Within PBEsol, Ga2O3 (R3m) (-1% (0001) biaxial strain) is found to have an energy difference ΔE with respect to the unstrained lattice of 3.314 meV/atom and a ⟨σ∥⟩ (tension positive) of -5.005 GPa.
Within OFR2, V4ZnAlC2 (P-6m2) (on the lattice of V4AuAlC2) is found to have a near-Fermi-level density of states (DOS, window half-width ≈ 0.2 eV) of 0.606 states/eV per atom.
Within r²SCAN, AgAlSe2 (P-4m2) (+2.4% (001) biaxial strain) is found to have an energy difference ΔE with respect to the unstrained lattice of 5.544 meV/atom and a ⟨σ∥⟩ (tension positive) of 1.499 GPa.
TiNb3 (P4/mmm) was studied in PET-OMAD-S (machine-learned potential) (remark: without LO-TO splitting), where its maximum zone-center phonon frequency (no LO-TO splitting) equals 221 cm-1.
Within r2SCAN0, BaMg2N2 (P-3m1) is found to have a computed minimum direct energy gap of 3.223 eV.
Li2O (P42/mnm) (started as P42/mnm) was studied in RPA@r2SCAN (remark: doubtful: it includes the strain energy of another functional's geometry), where its total energy with respect to the Fm-3m structure equals 71.18 meV/atom.
Al3B3As4Sb2 (P3m1) (-0.75% (0001) biaxial strain) was studied in AM05, where its volume per atom equals 19.6 Å^3/atom.
SrSnP (P4/nmm) was studied in TM, where its formation enthalpy equals -0.81 eV/atom.
Rh5Sn3 (Cmmm) was studied in HSE06, where its computed energy gap equals 0.00 eV.
Within AM05, Ba2AuCu (Fm-3m) is found to have a formation enthalpy of -0.23 eV/atom.
Within PBEsol, TaRh (P21/m) is found to have a volume per atom of 15.5 Å^3/atom.
Fe5NiGa2 (I4/mmm) was studied in PBEsol, where its bulk modulus B equals 186 GPa.
CaAu4Ag2 (I4/mmm) was studied in WC, where its computed energy gap equals 0.00 eV.
Ga4PAsSb2 (P3m1) was studied in PBEsol, where its lowest optical phonon frequency at Γ (imaginary shown as negative) equals 36.19 cm-1, its mean κ_lat (T = 300 K) equals 14.52 W/(m·K), its κ_lat ⊥ c at 300 K equals 16.47 W/(m·K), its κL,c(300 K) equals 10.60 W/(m·K) and its Tr(κL)/3 at 300 K with zero isotopic mass variance equals 14.76 W/(m·K).
Within PBEsol, Ta2Al (Fmmm) is found to have a volume per atom of 16.9 Å^3/atom.
Within HSE12s, Cr3N (P6322) (-3% biaxial strain in the (0001) plane) (remark: without LO-TO splitting) is found to have a maximum zone-center phonon frequency (no LO-TO splitting) of 697 cm-1.
SrCoS2O8 (C2/m) was studied in HISS, where its lowest optical phonon frequency at Γ (imaginary shown as negative) equals -158.2 cm-1.
Within HSE06, SnZrCl6 (R-3) (uniaxial strain ε = +0.8% along [0001]) (remark: without LO-TO splitting) is found to have a maximum zone-center phonon frequency (no LO-TO splitting) of 326 cm-1.
Within PET-MAD-S 1.6 (machine-learned potential), Mg2SnGeAs4 (I-4) (remark: without LO-TO splitting) is found to have a maximum zone-center phonon frequency (no LO-TO splitting) of 297 cm-1.
KAsF6 (R-3) (uniaxial strain ε = -3% along [0001]) was studied in DD-PBE0, where its computed minimum direct energy gap equals 12.39 eV.
Within HSE06, AgZn2AlTe4 (I-42m) is found to have a Debye characteristic temperature from elastic data of 212.0 K.
Within r²SCAN, NbMoSeTe3 (P3m1) (+3% biaxial strain in the (0001) plane, other dimensions held) is found to have a near-Fermi-level density of states (DOS, window half-width ≈ 0.2 eV) of 0.274 states/eV per atom, a spin polarization ratio near the Fermi energy of -63.93 % and a max. atomic spin moment ms of 0.630 Bohr magnetons.
Within PET-OMat-S (machine-learned potential), Ca3Mg3Ag5Au (Cm) is found to have a bulk modulus B of 34 GPa.
Within PBE0+SOC, CsSnO6I (P312) is found to have a computed minimum direct energy gap of 5.152 eV, an isotropic shear modulus μ (Hill approximation) of 22.54 GPa, a Hill Young's modulus EH of 59.01 GPa, an elastic constant C11 of 149.4 GPa, an elastic constant C12 of 77.67 GPa and an elastic constant C13 of 15.49 GPa.